Formula, Symmetry, Functional, Result
tetragonal La2 Li1 Ni4 Si3, No. 115, r2SCAN, width of hyperbolic range 0.00 eV; mean interband ε2 from 800 to 2500 nm 33
La2SnAs4, P-4m2, r2SCAN+rVV10, wavelength (dip in reflectance) 600 nm; reflectance (dip in reflectance) 35 %